Task: estimate the rev-vdW-DF2 result for Rh(100) with one top-layer Rh atom replaced by O (O moves off-site on relaxation) (remark: this method missed its lab check on pure metals).
Answer: formation energy of substitutional O on the Rh site relative to H₂O(g) − H₂(g) and Rh(s) 0.75 eV and energy of segregation from the corresponding site 3.7 Å deep to this site (negative if favorable) -2.97 eV